First-principles data

[DFT-r2SCAN] Y3GeN2 (space group #194): ΔEf = -1.53 eV per atom
[DFT-r2SCAN] FeIrSe4 (space group #14): average volume per atom = 18.4 Å³ per atom
[DFT-r2SCAN] ScZr2Ga2 (space group P4/mbm): scandium 3d occupation number per atom = 1.7, occupied Sc 3d band center relative to the Fermi level = -1.20 eV, zirconium 4d occupation number per atom = 3.1, occupied Zr 4d band center relative to the Fermi level = -1.46 eV, gallium 4s occupation number per atom = 1.1, occupied Ga 4s band center relative to the Fermi level = -6.57 eV
[DFT-r2SCAN] Sc2MoGe2 (space group P4/mbm): electric field gradient Vzz at Sc = -1.16 ×10²¹ V/m², quadrupole asymmetry parameter for scandium = 0.11, unsigned quadrupole coupling constant (QCC) of Sc = 6.17 MHz, highest ν_NQR(Sc) = 1.32 MHz, electric field gradient Vzz at Mo = 10.3 ×10²¹ V/m², quadrupole asymmetry parameter for molybdenum = 0.00